Simulation summary

crystal & space group & method & POP share of the total hole scattering rate at 600 K (pure crystal) [%] & thermoelectric power factor (PF) anisotropy ratio, best/worst axis, with hole doping optimized for the best axis (AMSET, T = 600 K) & maximum p-type power factor along the best axis at 600 K from AMSET [μW/(cm K²)] & p-type conductivity at p = 10¹⁹ cm⁻³ and 600 K (AMSET) [S/cm] & AMSET-calculated mobility at 600 K for a hole concentration of 10¹⁹ cm⁻³ [cm² V⁻¹ s⁻¹] \\
\hline
monoclinic Y$_{2}$O$_{2}$(O$_{2}$) & C2/m & AMSET without the carriers' screening of phonons (r2SCAN's bands fitted to HSE06's, with spin-orbit coupling) & 94 & 6.2 & 5.6 & 2 & 1 \\
cubic BeTe & F$\bar{4}$3m & AMSET without the carriers' screening of phonons (r2SCAN's bands fitted to HSE06's, with spin-orbit coupling) & 81 & 1.0 & 20.4 & 97 & 61 \\
monoclinic Sr$_{4}$SbI$_{5}$ & C2/m & AMSET without the carriers' screening of phonons (r2SCAN's bands fitted to HSE06's, with spin-orbit coupling) & 88 & 902.2 & 5.4 & 4 & 2 \\
tetragonal KGe & I4$_{1}$/acd & AMSET without the carriers' screening of phonons (r2SCAN's bands fitted to HSE06's, with spin-orbit coupling) & 99 & 1.3 & 1.5 & 5 & 3 \\
orthorhombic Ba$_{3}$NbAs$_{3}$O & Pnma & AMSET without the carriers' screening of phonons (r2SCAN's bands fitted to HSE06's, with spin-orbit coupling) & 97 & 2.2 & 3.1 & 8 & 5 \\
Bi4Se3S3 & Pmc21 & AMSET without the carriers' screening of phonons (r2SCAN's bands fitted to HSE06's, with spin-orbit coupling) & 96 & 7.8 & 3.9 & 5 & 3 \\
tetragonal Li$_{2}$HgSiTe$_{4}$ & I$\bar{4}$2m & AMSET without the carriers' screening of phonons (r2SCAN's bands fitted to HSE06's, with spin-orbit coupling) & 95 & 1.1 & 7.4 & 14 & 9 \\
stannite Cu$_{2}$ZnSiS$_{4}$ & - & AMSET without the carriers' screening of phonons (r2SCAN's bands fitted to HSE06's, with spin-orbit coupling) & 98 & 2.1 & 20.8 & 15 & 9 \\
tetragonal MgZnS$_{2}$ & P$\bar{4}$m2 & AMSET without the carriers' screening of phonons (r2SCAN's bands fitted to HSE06's, with spin-orbit coupling) & 91 & 1.2 & 14.0 & 6 & 4 \\
CdZn3Se4 & Pmn21 & AMSET without the carriers' screening of phonons (r2SCAN's bands fitted to HSE06's, with spin-orbit coupling) & 97 & 1.0 & 7.1 & 14 & 8 \\
tetragonal Cu$_{2}$InAlS$_{4}$ & I$\bar{4}$ & AMSET without the carriers' screening of phonons (r2SCAN's bands fitted to HSE06's, with spin-orbit coupling) & 95 & 1.2 & 22.8 & 11 & 7 \\
monoclinic Sr$_{3}$Ga$_{2}$P$_{4}$ & C2/c & AMSET without the carriers' screening of phonons (r2SCAN's bands fitted to HSE06's, with spin-orbit coupling) & 99 & 2.8 & 6.5 & 32 & 20 \\
rhombohedral ZnGaPS & R3m & AMSET without the carriers' screening of phonons (r2SCAN's bands fitted to HSE06's, with spin-orbit coupling) & 94 & 4.3 & 22.4 & 39 & 24 \\
monoclinic Li$_{2}$SnS$_{3}$ & C2/c & AMSET without the carriers' screening of phonons (r2SCAN's bands fitted to HSE06's, with spin-orbit coupling) & 96 & 1.2 & 9.8 & 5 & 3 \\
monoclinic KTiPSe$_{5}$ & C2/m & AMSET without the carriers' screening of phonons (r2SCAN's bands fitted to HSE06's, with spin-orbit coupling) & 96 & 2.8 & 4.6 & 2 & 1 \\
orthorhombic Cd$_{4}$TeSe$_{3}$ & Pmm2 & AMSET without the carriers' screening of phonons (r2SCAN's bands fitted to HSE06's, with spin-orbit coupling) & 91 & 5.3 & 11.0 & 18 & 11 \\